According to r2SCAN, a two-dimensional structure of NbW$_3$S$_8$ (uniaxial ε = +2.4% along the shortest lattice translation) has a work function of 5.92 eV.

According to LAK, Nb$_2$WCrN$_4$ in Fmm2, orthorhombic has a computed band gap of 0.00 eV.

At the PBE level, ordered PdGe$_{0.25}$Si$_{0.75}$ in Pm, monoclinic shows a volume of 15.4 Å³/atom.

According to MACE-MPA-0 (machine-learned potential), InAlO3 in Cm (+2% biaxial strain in the (010) plane) has an energy relative to the unstrained cell of 7.682 meV/atom and a mean in-plane stress, positive in tension of 5.106 GPa.